Computed values

- (10-10) NiAs-type NbS surface (P63/mmc), 8.5 Å slab: r2SCAN+D3(BJ)-ATM E_vac − EF 4.2 eV
- (10-10) Y4AuCu2Zn surface (R-3m), 7.1 Å slab: BLYP E_vac − EF 2.1 eV
- (100) BaAuIn3 surface (I4mm), 9.5 Å slab: r2SCAN+D3(BJ) E_vac − EF 3.5 eV
- (11-20) SrNiCu2 surface (R3m), 8.2 Å slab: r2SCAN E_vac − EF 3.3 eV
- (010) Mn3ReO6 surface (P21/c), 7.8 Å slab: r2SCAN (remark: not the ground state; doubtful) E_vac − EF 4.2 eV
- (100) GeSiC surface (I-4m2), 8.3 Å slab: HSE06 E_vac − EF 4.5 eV
- (110) TaPd5Al4 surface (P4/mmm), 8.4 Å slab: optPBE-vdW E_vac − EF 4.8 eV
- TiTa2Ru4Al, film with its surfaces parallel to the (110) planes, ca. 9 Å thick: HSE06 E_vac − EF 4.6 eV